gas-phase dissociative electron attachment e⁻ + SiMeI3 → SiI3 + CH3⁻; r2SCAN-D4//ωB97X-D3(BJ) (remark: not checked against measurements); thermodynamic threshold energy at 0 K 3.41 eV